TPSS predicts that NbP (space group P63/mmc) (remark: doubtful) has a mean magnitude of the group velocity on the Fermi surface of 2.925 10⁵ m/s.
DFT (PBE) predicts that Cd2BiCl (space group R3m) (on the lattice of Hg2BiCl) (remark: doubtful) has a mean magnitude of the group velocity on the Fermi surface of 3.210 10⁵ m/s.